Simulation summary

Ge6SnSe8 (space group R-3) / rVV10 / elastic constant C33: 30.94 GPa / elastic constant C44: 4.84 GPa / Poisson's ratio (Hill average): 0.325
LaScZn2 (space group P4/mmm) / PET-OMAD-S (machine-learned potential) / elastic constant C44: 38.57 GPa / Poisson's ratio (Hill average): 0.342
Ti4SiC2S (space group P-6m2), P(C), substituted fraction x = 1/8 / OFR2 (remark: doubtful: it includes the strain energy of another functional's geometry) / substitution energy: 1.15 eV
PtBiSb(001) slab (space group P2_13), film thickness 6.6 Å / r²SCAN / electron affinity: 4.41 eV
Cu2BiO4 (space group C2/c), Pb substituting for Bi, 1 in 4 / PBEsol (remark: doubtful: it relaxed to a cell whose proportions differ from the given one's by over 8%) / density of states within about 0.4 eV of the Fermi level: 0.476 states/eV per atom / largest spin moment on one atom: 0.000 μB / spin polarisation near the Fermi level: 6.15 %
Mg15Sc (space group P-6m2), Zn substituting for Mg (site 3 of 5), 1 in 45 / PET-OMat-S (machine-learned potential) / substitution energy: -0.16 eV
LaNiO3 (space group R-3c), Hf substituting for La, 1 in 8 / r²SCAN / lattice constant a: 5.450 Å / lattice constant c: 13.14 Å / change in volume per atom: 0.016 %
Cu2RhSe4(001) slab (space group P2/m), film thickness 17.1 Å / PBEsol+DMFT / largest lasting moment of a d shell in the paramagnet: 0.035 μB / largest instantaneous moment of a d shell: 1.189 μB / mass enhancement of the quasiparticles: 1.014
cubic double perovskite Ba2YMoO6(110) slab, film thickness 8.8 Å / HSE06 / density of states within about 0.2 eV of the Fermi level: 0.381 states/eV per atom
Ca2SnSe4 (space group Cmmm), neutral Se vacancy (4-fold site), 28-atom cell, from the pure elements / BEEF-vdW (remark: doubtful: it includes the strain energy of another functional's geometry) / formation energy: 1.25 eV
Zr6IrTe2 (space group P31m) / HSE06 / density of states within about 0.4 eV of the Fermi level: 0.496 states/eV per atom
BaMg2Ag2Ga2(10-11) slab (space group R-3m), film thickness 11.6 Å / PBEsol / work function: 3.52 eV
PtSe2 (space group C2/m) / HSE06+D3 / calculated band gap: 0.43 eV [measured: PtSe2 (1T, P-3m1): band gap = 0.62 eV (film, bilayer, scanning tunneling spectroscopy)]
Lu2Si2O7 (space group C2/m), Re substituting for Si, 1 in 6 / r²SCAN (remark: doubtful: two programs disagree under PBEsol) / largest spin moment on one atom: 0.510 μB
Mg3IrGa3Ge2 (space group P-62m) / MACE-MPA-0 (machine-learned potential) / shear modulus (Hill average): 23.03 GPa / Young's modulus (Hill average): 62.18 GPa / elastic constant C11: 91.98 GPa / elastic constant C12: 52.61 GPa / elastic constant C13: 59.41 GPa / elastic constant C33: 94.98 GPa
Mg2Pd (space group I4/mcm) / HSE06 / calculated band gap: 0.00 eV
monoclinic RhBi2(010) slab, film thickness 3.4 Å / HSE06 / work function: 4.38 eV
In5Al2As7 (space group I-4m2), Ti(In) (site 3 of 3), substituted fraction x = 1/10 / r2SCAN+D3(BJ) / net spin moment of the cell: 1 μB / largest spin moment on one atom: 0.874 μB
RuCo2CuAl4 (space group C2/m) / BLYP / density of states within about 0.4 eV of the Fermi level: 0.409 states/eV per atom
Y2CuGeBi (space group P63/mmc), La substituting for Y, 1 in 12 / HSE06 / density of states within about 0.4 eV of the Fermi level: 0.180 states/eV per atom
Zr2TiSe6 (space group C2/m) / rev-vdW-DF2 / formation energy: -1.28 eV per atom
BaMg2Ga6 (space group Immm) / r²SCAN / formation energy: -0.31 eV per atom
PbTiO3 (space group P2_1/m), neutral v(O) (1-fold site), pure-element reservoirs, 30-atom supercell / HSE06 / formation energy: 4.80 eV
MgZr2N (space group R3m), neutral v(Mg), supercell size: 28 atoms / r²SCAN / density of states within about 0.4 eV of the Fermi level: 0.637 states/eV per atom
Sc2Ir3Rh3B4 (space group P2/m), Pd substituting for Rh (site 1 of 3), 1 in 6 / r²SCAN / density of states within about 0.4 eV of the Fermi level: 0.359 states/eV per atom
MgW4Ir5(110) slab (space group P4/mmm), film thickness 5.9 Å / vdW-DF2 / work function: 4.35 eV
LaY3Lu2N6 (space group C2) / PET-MAD-S 1.6 (machine-learned potential) / formation energy: -1.94 eV per atom
CoPtNi2Al4(110) slab (space group P4mm), film thickness 10.2 Å / LDA / net magnetic moment: 0.03 μB per atom
TiTaWAl(110) slab (space group P4mm), film thickness 11.5 Å / r²SCAN / mean distance to the nearest neighbour: 2.712 Å / distance between the film's outermost nuclei: 9.655 Å / shortest distance between two atoms: 2.644 Å
EuBrI (space group Pnma), S(Br), substituted fraction x = 1/8 / HSE06 (remark: doubtful: it includes the strain energy of another functional's geometry) / substitution energy: 2.16 eV
ordered Rb0.5K0.5NaSe (space group P4mm) / PBEsol / mean electron effective mass: 0.24 electron masses
SnSiO4 (space group Cmmm), S substituting for O (3-fold site), 1 in 16 / mTASK / calculated widest gap near the Fermi level: 2.804 eV / calculated gap between filled and empty levels: 2.804 eV